Calculated properties

copper (Fm-3m), complex of an interstitial B atom and a substitutional Cl_Cu defect, 108-site cell, 3.39 Å separation, no common host neighbours, B with 6 Cu neighbours by r²SCAN → change in relaxation volume upon pair formation 0.8 Å³, largest shift in position of any host atom 0.20 angstrom, B Bader charge -0.28 e, shortest B-Cu interatomic distance 1.94 angstrom, Cl Bader charge -0.60 e, shortest Cl-Cu interatomic distance 2.39 angstrom